Computed values

Sr$_{2}$CoRhO$_{6}$ (C2/m) by r2SCAN+U → J$_{s}$ 0.59 T, spin polarization P at the Fermi energy -100 %
BaPdSb (P6$_{3}$/mmc) by r2SCAN+rVV10 → dip position in the reflection spectrum 410 nm, dip reflectance 17 %
PbPd$_{2}$O$_{4}$ (I4$_{1}$/a) by DFT (r2SCAN) → calculated band-gap energy (incl. SOC) 0.00 eV
In$_{2}$TeSe$_{2}$ (C2/m) by r2SCAN+rVV10 → shear modulus 13.7 GPa, E-modulus 34.9 GPa, Poisson ratio 0.27, calculated density 5.86 g cm⁻³, bulk modulus 19.7 GPa, universal anisotropy index A^U 2.6
Na2CuAs (Cmcm) by DFT (r2SCAN) → c-axis electron effective mass 0.13 m0, effective electron mass in the b direction 0.79 m0, electron effective mass along a 1.0 m0
La5RhIn2 (Pbam) by DFT (r2SCAN) → Drude plasma frequency 1.92 eV, Fermi velocity v$_{F}$ (rms) 2.22 ×10⁵ m/s, product of electrical resistivity ρ and carrier mean free path λ 31.4 ×10⁻¹⁶ Ω m², minimum unscreened plasma frequency 1.89 eV, ω$_{p}$,max 1.94 eV, ρλ product along the best axis 30.4 ×10⁻¹⁶ Ω m²
Sc$_{2}$Au$_{6}$Zn (P4$_{2}$/mnm) by DFT (r2SCAN) → CIELAB lightness L* 81, a* (CIELAB colour) 2, b* coordinate in CIELAB colour space 15, colour coordinate C* (CIELAB) 15
MnCm$_{6}$Si$_{2}$S$_{14}$ (P3) by DFT (r2SCAN) → basal-plane hole effective mass 8.2 m0, hole effective mass along [001] 29 m0
V2Co3Ir3 (Pmmm) by DFT (r2SCAN) → Bader volume averaged over V sites 8.7 Å^3, Bader volume averaged over Co sites 10.8 Å^3, Bader volume averaged over Ir sites 16.8 Å^3
LaMgCuGa$_{2}$ (I-4m2) by DFT (r2SCAN) → R at λ = 450 nm 50 %, R at λ = 550 nm 50 %, R at λ = 633 nm 54 %, R at λ = 650 nm 55 %
BiIn$_{2}$SbO$_{8}$ (Cmmm) by hybrid DFT (HSE06) → calculated direct band gap 1.33 eV, calculated band-gap energy (incl. SOC) 1.37 eV, calculated SOC-corrected minimum direct gap 1.37 eV
ScPd$_{2}$In$_{7}$ (I4/mmm) by DFT (r2SCAN) → Bader volume averaged over Sc sites 13.2 Å^3, Bader volume averaged over Pd sites 21.6 Å^3, Bader volume averaged over In sites 23.5 Å^3
CsTlRu$_{2}$O$_{8}$ (C2/m) by DFT (r2SCAN) → heat of formation -1.03 eV/atom
L10 CrPt by DFT (r2SCAN) → dip position in the reflection spectrum 640 nm, dip reflectance 48 %
Ir3Ga4 (R-3m) by DFT (r2SCAN) → ρλ figure of merit along the worst transport axis 22.6 ×10⁻¹⁶ Ω m²
Mg4PdAu5 (C2/m) by DFT (r2SCAN) → DOS at the Fermi level 0.29 per eV per atom